Task: estimate the DD-PBE0 on HSE06 geometries result for Zn on Ge's site in rutile GeO2 in P42/mnm (charge -1, spin 1/2, about D2h symmetry, nucleus: Ge with 6 O at 1.84 to 1.93 Å, 2.87 Å from the atom with the most spin, mean of 2 alike).
Answer: ⁷³Ge quadrupolar coupling constant -23.9 MHz and site spin magnetisation (Voronoi-cell integration) -0.003 electrons